Simulation summary

1. zinc blende beryllium selenide (F-43m), carriers: holes: PBEsol, with HSE06's band energies full-matrix-element hole mobility along the axis where it is largest 260 cm² V⁻¹ s⁻¹, weighted hole mobility μ(m*_DOS/me)^(3/2) 220 cm² V⁻¹ s⁻¹, momentum relaxation time τm for holes 82 fs, magnitude of the thermoelectric power α for hole doping of 10¹⁸ cm⁻³ within that model 430 uV/K, percentage of hole resistivity due to acoustic phonon scattering (rounded to the nearest 5%) 25 %, hole DOS effective mass from the HSE06 band structure 0.90 m_e